Within r2SCAN, BiIn2P in I-42d, #122 is found to have a length of lattice vector a of 6.343 angstrom, a c lattice constant of 12.50 angstrom, a mass per unit volume of 6.203 g cm⁻³, an average nearest-neighbor distance ⟨d_NN⟩ of 2.664 angstrom and a shortest interatomic distance of 2.586 angstrom. intermetallic Ta5TiFe2 in P-4m2, #115 was studied in r2SCAN, where its density of states within about 0.4 eV of the Fermi energy equals 0.825 states/eV per atom. Neutral interstitial H in GeO4Ti in Cmmm, #65 (24 atoms per supercell, pure elements as reference) was studied in r2SCAN, where its formation energy equals 0.42 eV. Within r2SCAN+rVV10, the neutral Se self-interstitial in SrCuMnSe3 (strontium copper manganese selenide) in Cmcm, #63 (cell size N_atoms = 36) is found to have a density of states within about 0.4 eV of the Fermi energy of 0.383 states/eV per atom, a DOS spin polarization near E_F of 69.65 %, a net spin magnetization integrated over the cell of 24.02 μ_B and a largest on-site spin moment of 4.280 μ_B.